{"compound": "interstitial H in a non-crystalline In-Hf-Zn mixed oxide (In:Hf:Zn = 3:1:2 by moles of metal)", "system": "S6 (145-atom structural model)", "method": "HSE06 (relaxed in HSE06) + transition-state theory with r²SCAN prefactors", "remark": "a learned potential made the glass; the activation energy is too high, to judge by measurements on In-Ga-Zn oxides; corrected for the glass's own relaxation", "base-10 logarithm of the defect diffusivity in cm²/s at 100 °C in the +1 charge state": -23.3, "base-10 logarithm of the defect diffusivity in cm²/s at 200 °C in the +1 charge state": -18.5, "base-10 logarithm of the defect diffusivity in cm²/s at 300 °C in the +1 charge state": -15.4, "base-10 logarithm of the defect diffusivity in cm²/s at 400 °C in the +1 charge state": -13.2}
{"compound": "a-In2O3 containing one V_O", "system": "S6 (180-atom structural model)", "method": "HSE06 (relaxed in HSE06) + transition-state theory with r²SCAN prefactors", "remark": "a learned potential made the glass; not checked against measurements; corrected for the glass's own relaxation", "base-10 logarithm of the defect diffusivity in cm²/s at 100 °C in the +2 charge state": -16.8}